DFT results

r2SCAN gives monoclinic Se3 Ta2 (space group C2/m, no. 12) a states at the Fermi level per eV per atom of its element (Ta 5d) of 0.58 and a states at the Fermi level per eV per atom of its element (Se 4p) of 0.13.
r2SCAN predicts that orthorhombic Cu4 Hf2 Si4 Ti1 (space group Immm, no. 71) has a plasma frequency of 3.47 eV, a rms Fermi velocity of 3.86 ×10⁵ m/s, a resistivity times mean free path of 17.4 ×10⁻¹⁶ Ω m², a lowest plasma frequency of 3.14 eV, a highest plasma frequency of 3.91 eV and a resistivity times mean free path along best axis of 13.6 ×10⁻¹⁶ Ω m².
r2SCAN predicts that monoclinic Au3 Fe2 Pd4 (space group C2/m, no. 12) has an elastic constant (C44) of 48.7 GPa, an elastic constant (C55) of 52.8 GPa, an elastic constant (C66) of 39.0 GPa, an elastic constant (C15) of 19.5 GPa, an elastic constant (C25) of 21.5 GPa and an elastic constant (C35) of -23.9 GPa.
r2SCAN+U gives rhombohedral bismuth nickelate (space group R-3, no. 148) a log moment slope with log volume of 0.40 and a hydrostatic bulk modulus of 137 GPa.
r2SCAN gives orthorhombic Ac1 Ce1 N4 V1 (space group Cmcm, no. 63) a sunlight absorbed by an opaque piece of 62 %, a daylight through a 10 nm film of 38 %, a width of hyperbolic range of 0.00 eV and a mean interband ε2 from 800 to 2500 nm of 7.0.
r2SCAN gives Ca2Cu2Ga (space group C2/c) a colour CIELAB (L*) of 85, a colour CIELAB (a*) of -1, a colour CIELAB (b*) of 4 and a colour CIELAB (C*) of 4.
r2SCAN + SOC predicts that monoclinic As2 Au2 Cs3 Na1 (space group Pm, no. 6) has a valence spin splitting of 54 meV, a conduction spin splitting of 16 meV and a conduction spin splitting coefficient α of 0.39 eV Å.
r2SCAN gives orthorhombic Cu1 Pt2 Sn1 (space group Pmmn, no. 59) a width of hyperbolic range of 0.00 eV and a mean interband ε2 from 800 to 2500 nm of 13.
r2SCAN+rVV10 predicts that triclinic C14H8F16I2N2 (space group P-1, no. 2) has an electron density of states mass of 6.9 m_e, an effective density of conduction states at 300 K of 4.5e+20 per cm³, a distance to the next conduction band of 0.08 eV, a hole density of states mass of 23 m_e, an effective density of valence states at 300 K of 2.8e+21 per cm³ and a distance to the next valence band of 0.00 eV.
r2SCAN gives tetragonal Ge3 Ir4 Sn1 Sr2 (space group P-4m2, no. 115) a permittivity at 633 nm (ε1) of -4.0 and a permittivity at 633 nm (ε2) of 14.
r2SCAN+rVV10 predicts that C8H12O4 (space group P-1) has a formation energy of -0.41 eV/atom.
r2SCAN predicts that monoclinic Ga2 In1 N3 (space group Cc, no. 9) has an electron density of states mass of 0.12 m_e, an effective density of conduction states at 300 K of 1e+18 per cm³, a distance to the next conduction band of 3.13 eV, a hole mass of 1.0 m_e, a hole density of states mass of 2.1 m_e and an effective density of valence states at 300 K of 7.5e+19 per cm³.